DFT results

| crystal | space group | system | functional | remark | result |
|---|---|---|---|---|---|
| rhombohedral Sc$_6$IrO$_{12}$ | R-3 | - | r2SCAN | - | vibrational contribution to the free energy at 50 K 69 meV per atom; vibrational contribution to the free energy at 100 K 68 meV per atom; vibrational contribution to the free energy at 200 K 61 meV per atom; vibrational contribution to the free energy at 298 K 47 meV per atom; vibrational contribution to the free energy at 600 K -31 meV per atom; vibrational contribution to the free energy at 1000 K -191 meV per atom |
| hexagonal SmMgTl | P-62m | negative charge carriers (e⁻) | HSE06 | - | Seebeck coefficient at 600 K and a carrier concentration of 1e+18 cm⁻³ -23 μV/K; Seebeck coefficient at 600 K and a carrier concentration of 1e+19 cm⁻³ -23 μV/K; Seebeck coefficient at 600 K and a carrier concentration of 1e+20 cm⁻³ -26 μV/K; Seebeck coefficient at 600 K and a carrier concentration of 1e+21 cm⁻³ -39 μV/K |
| trigonal TiGeMoO$_6$ | P-31c | - | r2SCAN+U | - | u$_{rms}$,∥c(Ti, 298 K) 0.082 angstrom; rms vibrational amplitude of titanium in a direction perpendicular to c at 298 K 0.063 angstrom; u$_{rms}$,∥c(Ge, 298 K) 0.067 angstrom; rms vibrational amplitude of germanium in a direction perpendicular to c at 298 K 0.056 angstrom; u$_{rms}$,∥c(Mo, 298 K) 0.052 angstrom; rms vibrational amplitude of molybdenum in a direction perpendicular to c at 298 K 0.055 angstrom |
| monoclinic K$_6$Si$_2$O$_7$ | P2$_1$/c | negative charge carriers (e⁻) | HSE06+SOC | - | Seebeck coefficient at 900 K and a carrier concentration of 1e+18 cm⁻³ -543 μV/K; Seebeck coefficient at 900 K and a carrier concentration of 1e+19 cm⁻³ -346 μV/K; Seebeck coefficient at 900 K and a carrier concentration of 1e+20 cm⁻³ -163 μV/K |
| BaSrTiS4 | P21/m | holes | HSE06+SOC | - | maximum S²σ/τ at 300 K 15 ×10¹⁰ W/(m K² s); maximum S²σ/τ at 600 K 27 ×10¹⁰ W/(m K² s); maximum S²σ/τ at 900 K 34 ×10¹⁰ W/(m K² s) |
| tetragonal Ba$_2$IrO$_4$ | I4/mmm | - | r2SCAN | has imaginary modes | largest imaginary phonon frequency -103 cm-1 |
| orthorhombic ordered Mg$_{0.5}$Hg$_{0.5}$Se | Pmn2$_1$ | positive charge carriers (holes) | HSE06+SOC | - | Seebeck coefficient at 300 K and a carrier concentration of 1e+18 cm⁻³ 521 μV/K; Seebeck coefficient at 300 K and a carrier concentration of 1e+19 cm⁻³ 323 μV/K; Seebeck coefficient at 300 K and a carrier concentration of 1e+20 cm⁻³ 131 μV/K; Seebeck coefficient at 300 K and a carrier concentration of 1e+21 cm⁻³ 29 μV/K |
| monoclinic Bi$_2$IrO$_6$ | Pc | - | r2SCAN | - | cell volume per atom 13.0 A^3/atom |